DFT results

crystal  symmetry  case  method  remark  result
HfTa2NbN4 (hafnium tantalum niobium nitride)  No. 156  point defect Hf_Nb^0, 32-site supercell, all Δμ = 0 relative to the elemental phases  MS-PBEl  doubtful: it includes the strain energy of another functional's geometry  energy of formation -1.26 eV
KMnF3 (potassium manganese fluoride)  -  (100) film, approximately 9 Å thick, with H on the outermost F sites  HSE12  -  largest local spin magnetic moment μ_spin 4.459 μB